DFT results

Ni$_6$InAs (space group P4/mmm, #123), +2.4% equibiaxial strain in (100), other strain components zero
functional: GGA-PBEsol
average nearest-neighbor distance: 2.520 Å
shortest center-to-vertex distance in the In coordination polyhedron: 2.586 Å
longest In bond length in the first coordination shell: 2.686 Å

VPtTe$_4$ (space group P2/m, #10), under uniaxial strain of +1.5% in the [001] direction, other dimensions fixed
functional: PBE+D3(BJ)
average nearest-neighbor distance: 2.701 Å
shortest center-to-vertex distance in the Te coordination polyhedron: 2.684 Å
longest Te bond length in the first coordination shell: 2.750 Å

Ga3AlN4 (space group Pmc21), +3% uniaxial strain along [100], other dimensions held
functional: GGA-PBE
average nearest-neighbor distance: 1.952 Å
shortest center-to-vertex distance in the N coordination polyhedron: 1.912 Å
longest N bond length in the first coordination shell: 2.002 Å

CdO (space group F-43m), +1.5% biaxial strain in the (001) plane, other dimensions held
functional: GGA-PBEsol
average nearest-neighbor distance: 2.219 Å
shortest center-to-vertex distance in the O coordination polyhedron: 2.219 Å
longest O bond length in the first coordination shell: 2.219 Å

CsBa$_2$ (space group P6$_3$/mmc, #194)
functional: LDA
remark: doubtful
average nearest-neighbor distance: 4.378 Å
unit-cell parameter a: 8.319 Å
average nearest-neighbor distance at the 6-coordinate Ba site: 4.154 Å

SnGeSb$_4$S$_8$ (space group Cm, #8), keeping the SnGeSb$_4$Se$_8$ lattice
functional: GGA-PBE
average nearest-neighbor distance: 2.502 Å
average distance from the S site to the atoms in its nearest-neighbour shell: 2.843 Å

HfWTi$_2$O$_8$ (space group Imm2, #44), under uniaxial strain of -2.4% in the [010] direction, other dimensions fixed
functional: r²SCAN
average nearest-neighbor distance: 1.968 Å
shortest center-to-vertex distance in the Ti coordination polyhedron: 1.957 Å
longest Ti bond length in the first coordination shell: 1.989 Å

TiSi3O8 (space group Immm), on the lattice of SnSi3O8
functional: GGA-PBE
average nearest-neighbor distance: 1.825 Å
average nearest-neighbor distance at the 6-coordinate Ti site: 1.966 Å

Ga$_2$AlAs$_3$ (space group Imm2, #44), under uniaxial strain of +3% in the [010] direction, other dimensions fixed
functional: GGA-PBEsol
average nearest-neighbor distance: 2.476 Å
shortest center-to-vertex distance in the As coordination polyhedron: 2.471 Å
longest As bond length in the first coordination shell: 2.503 Å

PdPt3Si4 (space group Amm2), +2% uniaxial strain along [010], other dimensions held
functional: GGA-PBEsol
average nearest-neighbor distance: 2.436 Å
shortest center-to-vertex distance in the Pd coordination polyhedron: 2.442 Å
longest Pd bond length in the first coordination shell: 2.566 Å

ScTaO$_4$ (space group P2/c, #13), keeping the YTaO$_4$ lattice
functional: GGA-PBE
average nearest-neighbor distance: 2.003 Å
average nearest-neighbor distance at the 8-coordinate Sc site: 2.447 Å

ScInSi2O7 (space group C2), +3% uniaxial strain along [010], other dimensions held
functional: GGA-PBE
average nearest-neighbor distance: 1.743 Å
shortest center-to-vertex distance in the Si coordination polyhedron: 1.629 Å
longest Si bond length in the first coordination shell: 1.664 Å

BaMgTe$_2$O$_7$ (space group Ama2, #40), under uniaxial strain of +3% in the [100] direction, other dimensions fixed
functional: r²SCAN
average nearest-neighbor distance: 2.002 Å
shortest center-to-vertex distance in the O coordination polyhedron: 1.861 Å
longest O bond length in the first coordination shell: 2.086 Å

ordered Zn$_{0.75}$Hg$_{0.25}$Se (space group Pm, #6), -1.5% equibiaxial strain in (010), other strain components zero
functional: GGA-PBEsol
average nearest-neighbor distance: 2.439 Å
shortest center-to-vertex distance in the Se coordination polyhedron: 2.393 Å
longest Se bond length in the first coordination shell: 2.602 Å

La$_2$Pt$_3$Pd$_3$ (space group P$\bar{4}$m2, #115), +2% equibiaxial strain in (100), other strain components zero
functional: LDA
average nearest-neighbor distance: 2.947 Å
shortest center-to-vertex distance in the Pt coordination polyhedron: 2.945 Å
longest Pt bond length in the first coordination shell: 2.983 Å

PtGe (space group P-3m1), on the lattice of SnGe
functional: r²SCAN
average nearest-neighbor distance: 2.469 Å
average nearest-neighbor distance at the 4-coordinate Pt site: 2.499 Å